DFT results

ScCo2In in Fm-3m
functional: OFR2
density of states within about 0.2 eV of the Fermi level: 0.382 states/eV per atom
mean Fermi velocity: 2.773 10⁵ m/s

In2Ga2TiN5 in R3m, on the lattice of In2Ga2AlN5
functional: TASK
density of states within about 0.2 eV of the Fermi level: 0.071 states/eV per atom
spin polarisation near the Fermi level: 47.54 %
largest spin moment on one atom: 0.625 μB

Ru2RhPt in P2/m
functional: optB86b-vdW
remark: doubtful: the average over energy may be far from the value at the Fermi level itself, and can even change the other way
density of states within about 0.2 eV of the Fermi level: 1.252 states/eV per atom

AgSnF6 in P-1, -1.5% biaxial strain in the (001) plane
functional: PBEsol
density of states within about 0.2 eV of the Fermi level: 0.603 states/eV per atom
energy relative to the unstrained cell: 0.316 meV/atom
mean in-plane stress, positive in tension: -0.203 GPa

Al3Co2Ni in P4/mmm
functional: r2SCAN
density of states within about 0.2 eV of the Fermi level: 0.559 states/eV per atom

AuGa2LaZn in I-4m2, at the lattice parameters of LaCuZnGa2
functional: r2SCAN
density of states within about 0.2 eV of the Fermi level: 0.325 states/eV per atom
Drude plasma energy (mean over directions): 5.707 eV
Drude plasma energy (in the basal plane): 5.460 eV
Drude plasma energy (along c): 6.173 eV
resistivity times mean free path, ρλ (mean over directions): 13.40 10⁻¹⁶ Ω m²
resistivity times mean free path, ρλ (in the basal plane): 14.87 10⁻¹⁶ Ω m²

Zr2SSe2Te in P3m1
functional: r2SCAN+D3(BJ)
density of states within about 0.2 eV of the Fermi level: 0.141 states/eV per atom

NbPt2Ta in C2/m, +2.4% equibiaxial strain in (001)
functional: HSE06
density of states within about 0.2 eV of the Fermi level: 0.624 states/eV per atom
energy relative to the unstrained cell: 27.08 meV/atom
mean in-plane stress, positive in tension: 10.65 GPa

Ir in R-3m
functional: MS2
density of states within about 0.2 eV of the Fermi level: 1.020 states/eV per atom
mean Fermi velocity: 5.534 10⁵ m/s

B2Co3Ho in P6/mmm, +1.5% strain applied along the [11-20] axis
functional: OFR2
remark: doubtful
density of states within about 0.2 eV of the Fermi level: 0.572 states/eV per atom
spin polarisation near the Fermi level: -23.07 %

AlV in Cmmm
functional: LDA (VWN)
density of states within about 0.2 eV of the Fermi level: 0.639 states/eV per atom
mean Fermi velocity: 3.591 10⁵ m/s
Drude plasma energy (mean over directions): 4.638 eV
resistivity times mean free path, ρλ (mean over directions): 10.96 10⁻¹⁶ Ω m²

Co3Fe2Mn in P4/mmm, +1.2% equibiaxial strain in (110)
functional: BLYP
density of states within about 0.2 eV of the Fermi level: 0.444 states/eV per atom
spin polarisation near the Fermi level: -10.91 %
largest spin moment on one atom: 3.197 μB